Calculations on Cd2LaTaN4 (I-4m2, #119) (at a pressure of 6 GPa) with GGA-PBEsol yield a V/N of 13.5 Å^3/atom.
With DFT-LDA, we obtain for ScB5N6 (P-6m2, #187) (remark: doubtful: it includes the strain energy of another functional's geometry) an E_f of -0.64 eV/atom.
In the lab, SrTiO3 (phase not stated) shows an electron mass of 5.1 m_e (7.5e+19 carriers per cm³, 4.2 K, density-of-states, all ellipsoids, n-type hydrogen-reduced, magnetic susceptibility). With DFT-LDA, we obtain for SrTiO3 (Imma, #74) (under biaxial strain of -0.8% in the (001) plane) a me* of 0.56 mₑ.
With GGA-PBEsol, we obtain for chalcopyrite LiInTe2 a me* of 0.19 mₑ.
Calculations on CrTaS4 (Cmmm) (+1.5% uniaxial strain along [010]) with MACE-MPA-0 (machine-learned potential) yield a strain energy Es of 1.733 meV/atom and a σ (uniaxial, tension positive) of 1.873 GPa.
Calculations on β-BiI (C2/m) (+2.4% biaxial strain in the (100) plane) with r2SCAN+D3(BJ) yield a longest Bi bond length in the first coordination shell of 3.133 Å and a strain along the (100) plane normal of -2.015 %.
With GGA-PBE, we obtain for PbZrO3 (Pm-3m, #221) (fixed PbTiO3 cell) a computed Eg of 2.48 eV.
Experimentally, unstrained Nb2O5 (amorphous) has a band gap of 3.4 eV. Calculations on Nb2O5 (Cmmm, #65) (uniaxial [100] strain of +1.2%) with GGA-PBE yield a computed Eg of 1.51 eV.
Calculations on GeSi3C4 (Pm, #6) with GGA-PBEsol yield a density of electronic states g(E) within roughly 0.2 eV on either side of the Fermi level of 0.267 states/eV per atom.
Calculations on Cr3Ge (Pm-3m, #221) (under biaxial strain of -0.75% in the (111) plane) with r²SCAN yield a V/N of 11.9 Å^3/atom.
With GGA-PBEsol, we obtain for TiCrO3 (R3c, #161) a lattice constant a of 4.933 Å, a c-axis length of 13.80 Å, a D_calc of 5.064 g/cc and a nearest-neighbor distance averaged over all atoms of 1.963 Å.
With GGA-PBEsol, we obtain for YSc2N3 (P-3m1, #164) (under biaxial strain of -1% in the (10-10) plane) a c-axis length of 7.894 Å, a D_calc of 5.083 g/cc, a nearest-neighbor distance averaged over all atoms of 2.269 Å, a smallest first-neighbour distance of yttrium of 2.351 Å, a longest Y bond length in the first coordination shell of 2.362 Å and a strain along the (10-10) plane normal of 0.519 %.